Compound, Space group, Case, Functional, Remark, Result
W6CdPbSe6, P-6, -, PET-OMat-S (machine-learned potential), -, shear modulus (Hill average) 19.79 GPa; Young's modulus (Hill average) 51.47 GPa; elastic constant C11 42.15 GPa; elastic constant C12 19.71 GPa; elastic constant C13 32.89 GPa; elastic constant C33 239.9 GPa
CdZnTe2, R3m, -, HSE06@PBE, -, calculated band gap 1.54 eV
Hf3Al3C5, P6_3/mmc, -1% biaxial strain parallel to (0001), DFT (r2SCAN), -, volume 11.7 Å³ per atom
Cs2NaGaF6, Fm-3m, -, PBE+D3(BJ), -, shear modulus (Hill average) 19.44 GPa; Young's modulus (Hill average) 50.05 GPa; elastic constant C11 56.69 GPa; elastic constant C12 30.43 GPa; elastic constant C44 25.29 GPa
Zn2SSe, P3m1, at 2 GPa, PET-OMat-S (machine-learned potential), -, volume 21.2 Å³ per atom
Ag3Cu3Sn2, Pm, +1.5% biaxial strain in the (001) plane, DFT (PBEsol), -, volume 16.3 Å³ per atom
Ta5VN6, P-6, +1% uniaxial strain parallel to [1-100], DFT (r2SCAN), -, lattice constant a 5.206 Å; lattice constant c 5.736 Å; density 12.91 g/cm³; mean distance to the nearest neighbour 2.071 Å; shortest distance from N to its first shell of neighbours 2.031 Å; longest distance from N to its first shell of neighbours 2.169 Å
SnAsF, F-43m, at 3 GPa, r²SCANh, "doubtful: the run may have ended in a false, metastable or unconverged electronic or spin state", calculated smallest direct gap 0.253 eV